Calculated properties

compound; symmetry; case; method; volume [Å³ per atom]
trigonal NaSbTe2; P3m1, #156; -; LAK; 41.5
orthorhombic Sb3InO4S2; Amm2, #38; under 8 GPa; PBEsol; 14.5